Computed values

At the r2SCAN meta-GGA level, an O–O defect pair (O(N)–Oᵢ) in beta-silicon nitride (charge q = -1, host site N (CN 3, d(N–Si) = 1.73 Å)) (remark: such values missed their lab check) shows an initial-state chemical shift of the nitrogen 1s binding energy for one atom 1.6 Å from the centre of the defect, referenced to the perfect lattice of -0.50 eV, a ΔE_B(N 1s) relative to the perfect crystal (initial state, mean of 2 atoms 1.7 Å from the defect centre) of -0.66 eV, an initial-state chemical shift of the nitrogen 1s binding energy for one atom 3.1 Å from the centre of the defect, referenced to the perfect lattice of -0.78 eV, an initial-state N 1s core-level binding energy shift relative to the pristine crystal, averaged over 2 atoms at 4.6 Å from the defect center (lower value of 2 inequivalent site types at that distance) of -0.69 eV, a N 1s BE shift vs. defect-free bulk in the initial-state approximation (single atom 4.6 Å from the defect centre, higher-valued of 2 environments at this distance) of -0.54 eV and a ΔE_B(N 1s) relative to the perfect crystal (initial state, mean of 2 atoms 4.7 Å from the defect centre) of -0.36 eV.
According to r2SCAN meta-GGA, B on Al's site next to a vacancy of Al in wurtzite AlN (space group P63mc) (charge -3) (remark: such values missed their lab check) has an initial-state chemical shift of the nitrogen 1s binding energy for one atom 1.1 Å from the centre of the defect, referenced to the perfect lattice of -2.44 eV, a ΔE_B(N 1s) relative to the perfect crystal (initial state, mean of 2 atoms 2.3 Å from the defect centre) of -1.07 eV, an initial-state chemical shift of the nitrogen 1s binding energy for one atom 2.6 Å from the centre of the defect, referenced to the perfect lattice of -2.99 eV, an initial-state chemical shift of the nitrogen 1s binding energy for one atom 2.8 Å from the centre of the defect, referenced to the perfect lattice of -2.53 eV, an initial-state chemical shift of the nitrogen 1s binding energy for one atom 3.2 Å from the centre of the defect, referenced to the perfect lattice of -1.10 eV and an initial-state chemical shift of the nitrogen 1s binding energy for one atom 3.5 Å from the centre of the defect, referenced to the perfect lattice of -2.85 eV.
According to r2SCAN meta-GGA, As on N's site next to P on N's site in wurtzite GaN (space group P63mc) (charge 0) (remark: such values missed their lab check) has an initial-state chemical shift of the nitrogen 1s binding energy for one atom 3.6 Å from the centre of the defect, referenced to the perfect lattice of -0.01 eV, an initial-state N 1s core-level binding energy shift relative to the pristine crystal, averaged over 3 atoms at 4.3 Å from the defect center (lower value of 2 inequivalent site types at that distance) of -0.02 eV, an initial-state N 1s core-level binding energy shift relative to the pristine crystal, averaged over 2 atoms at 4.3 Å from the defect center (higher value of 2 inequivalent site types at that distance) of 0.01 eV and an initial-state chemical shift of the nitrogen 1s binding energy for one atom 4.9 Å from the centre of the defect, referenced to the perfect lattice of -0.06 eV.